Computed values

According to r²SCAN, orthorhombic Zn4SSe2Te (C222, No. 21) has a mean atomic volume of 23.2 Å³/atom.
At the DFT-LDA level, demicheleite-(Br) (BiSBr) (Pnma) (+3.6% biaxial strain in the (010) plane, other dimensions held) shows an electron band mass of 0.38 m0.
At the GGA-PBEsol level, Hf2ZnAl (Pmmm) shows an enthalpy of formation of -0.27 eV per atom.
According to SevenNet-0 (machine-learned potential), tetragonal YAsO4 (yttrium orthoarsenate) (I4_1/amd, No. 141) has a lowest zone-center optical phonon frequency (negative if imaginary) of -457.8 cm-1.
According to TPSS, monoclinic yttrium indium nitride (Y5InN6) (P2/m, No. 10) has a hole effective mass (harmonic mean over directions) of 0.415 m0.
According to DFT-LDA, tetragonal niobium chromium molybdenum boride (Nb4CrMoB4) (P4/m, No. 83) has an enthalpy of formation of -0.68 eV per atom.
According to rVV10, orthorhombic C3H3BrO2 (Cmc2_1, No. 36) has a median of the energy distribution of optical transitions of 7.733 eV.
According to PET-OMat-S (machine-learned potential), triclinic tantalum vanadium zirconium selenide (TaVZr2Se8) (P-1, No. 2) (remark: doubtful: it includes the strain energy of another functional's geometry) has an enthalpy of formation of -1.02 eV per atom.
According to EAM (force field), orthorhombic W-Co-Ni compound WCoNi6 (Fmmm, No. 69) has a lowest zone-center optical phonon frequency (negative if imaginary) of 73.17 cm-1.
According to HSE, tetragonal tantalum cobalt silicide (TaCo3Si5) (I-4m2, No. 119) has a calculated electronic band gap of 0.00 eV.
According to r2SCANh, monoclinic C38H22 (P2_1/c, No. 14) (at 2 GPa) has a calculated electronic band gap of 1.83 eV.
According to r²SCAN, VTe (Cmcm) (+2.4% uniaxial strain along [100]) has a net magnetization of 0.00 μB per atom.